Calculated properties

DD-RSH-CAM run on 3C-SiC, vanadium at the Si position (remark: further charges may be stable) finished: emission width at 300 K (hole capture at charge 0) = 0.45 eV
r²SCAN with HSE06 band edges run on BaSbO2Cl in Cmcm, Te at the Sb position (Te_Sb) (remark: further charges may be stable) finished: emission width at 300 K (hole capture at charge -1) = 0.72 eV
r²SCAN with HSE06 band edges run on rock-salt BaO, C at the O position (C_O) (remark: further charges may be stable) finished: emission width at 300 K (hole capture at charge +2) = 0.71 eV
r²SCAN with HSE06 band edges run on ferroelectric orthorhombic ZrO2, W at the Zr position (W_Zr) (remark: further charges may be stable) finished: emission width at 300 K (hole capture at charge +1) = 0.63 eV
r²SCAN with HSE06 band edges run on Ca2LaNbO6 in R3, W at the Nb position (W_Nb) finished: emission width at 300 K (hole capture at charge 0) = 0.71 eV
r²SCAN with HSE06 band edges run on Ba2HfTiO6 in P4mm, Ti on Hf's site finished: emission width at 300 K (electron capture at charge +1) = 0.60 eV
r²SCAN with HSE06 band edges run on monoclinic SrNb2O6, W at the Nb position (W_Nb), crystallographic site 4e, x/a = 0.01, y/b = 0.53, z/c = 0.14 finished: emission width at 300 K (hole capture at charge 0) = 0.62 eV
r²SCAN+rVV10 with HSE06 band edges run on CdMoTeO6 in P-421m, interstitial O finished: emission width at 300 K (electron capture at charge -1) = 0.81 eV
r²SCAN with HSE06 band edges run on wolframite InNbO4, Nb self-interstitial (Nb_i) finished: emission width at 300 K (hole capture at charge +4) = 0.70 eV
r²SCAN with HSE06 band edges run on YAG (Y3Al5O12), Fe at the Y position (Fe_Y) finished: emission width at 300 K (hole capture at charge -1) = 0.63 eV